Calculated properties

r2SCAN+rVV10 run on Fm-3m Cu(110) on F-43m AlSb(110) (remark: this method failed a lab check: work of separation) finished: separation work = 2.20 J m⁻²
r2SCAN+rVV10 run on orthorhombic MoO3(100) with a tetragonal Ga2AsP(100) [zincblende (110)] overlayer finished: separation work = 0.484 J m⁻², d_min (film–substrate) = 1.97 angstrom, interface dipole potential = -1.20 eV
r2SCAN+rVV10 run on cubic SrTiO3(100) with a tetragonal TaAs(001) overlayer (remark: this method failed a lab check: work of separation) finished: separation work = 0.853 J m⁻²
r2SCAN+rVV10 run on trigonal SrMg2Bi2(10-11) with a tetragonal In(110) overlayer (remark: this method failed a lab check: work of separation) finished: separation work = 0.606 J m⁻²
r2SCAN+rVV10 run on cubic AlSb(111)A with a hexagonal Zr3Al3C5(0001) overlayer, lattice match 2 (remark: this method failed a lab check: work of separation) finished: separation work = 1.52 J m⁻²
r2SCAN+rVV10 run on orthorhombic Sr3Sn2O7(100) with a tetragonal LaOBr(001) overlayer finished: separation work = 0.376 J m⁻², d_min (film–substrate) = 3.18 angstrom, interface dipole potential = 0.158 eV
r2SCAN+rVV10 run on orthorhombic CaSnO3(100) with a cubic KCl(110) overlayer finished: separation work = 0.605 J m⁻², d_min (film–substrate) = 2.61 angstrom, interface dipole potential = -0.462 eV
r2SCAN+rVV10 run on orthorhombic InS(010) with a monoclinic Ga4GeO8(20-1) overlayer finished: separation work = 0.946 J m⁻², d_min (film–substrate) = 2.16 angstrom, interface dipole potential = 0.754 eV
r2SCAN+rVV10 run on cubic CeO2(111) with a cubic Au(111) overlayer (remark: this method failed a lab check: work of separation) finished: separation work = 0.788 J m⁻²
r2SCAN+rVV10 run on cubic HfN(100) with a hexagonal Hf(10-10) overlayer finished: separation work = 3.34 J m⁻², d_min (film–substrate) = 2.35 angstrom, V_CPD = 1.61 eV
r2SCAN+rVV10 run on F-43m InP(110) on Fd-3m CoAl2O4(110) finished: separation work = 1.20 J m⁻², d_min (film–substrate) = 2.14 angstrom, interface dipole potential = -0.0866 eV
r2SCAN+rVV10 run on tetragonal PbTiO3(100) with a hexagonal MgTe(11-20) overlayer finished: separation work = 0.809 J m⁻², d_min (film–substrate) = 2.06 angstrom, interface dipole potential = 1.83 eV